Computed values

According to r2SCAN meta-GGA, rhenium on the hafnium site in baddeleyite-type HfO2 (total magnetization (μB): 2 for q = +1, 3 for q = 0) (remark: a lower electronic state was found; such energies were too low in their lab check) has a vertical emission energy if radiative (electron capture at charge +1) of 0.69 eV and a vertical photoionization energy (electron release from charge 0) of 3.55 eV.